compound; method; remark; result
MoN on H-terminated diamond(001); r2SCAN with HSE06 band edges; this method failed its lab check; "electron barrier 4.88 eV; hole barrier 0.42 eV"
P4/mmm CoPt(001) on R3c BiFeO3(11-20); r2SCAN+rVV10 with HSE06 band edges; this method failed a lab check: a barrier's change between two metals on one substrate; "electron barrier 1.26 eV; hole barrier 2.12 eV"
Ru (0001)/LiGaO2 (010); r2SCAN+rVV10 with HSE06 band edges; -; electron barrier 1.65 eV
AlGaN2 (000-1)/RhGa interface; r2SCAN with HSE06 band edges; this method failed its lab check; "electron barrier 2.11 eV; hole barrier 2.07 eV"
ZnO (10-10)/NiAl interface; r2SCAN with HSE06 band edges; this method failed its lab check; "electron barrier -0.13 eV; hole barrier 2.63 eV"
W (110)/LiTaO3 (10−10); r2SCAN+rVV10 with HSE06 band edges; -; electron barrier 1.02 eV
cubic FeCo (110)/cubic BP (110) Schottky contact; r2SCAN+rVV10 with HSE06 band edges; this method failed a lab check: a barrier's change between two metals on one substrate; "electron barrier 1.12 eV; hole barrier 0.83 eV"
ZrSi2 on 3C-SiC(001); r2SCAN with HSE06 band edges; this method failed its lab check; "electron barrier 0.47 eV; hole barrier 1.75 eV"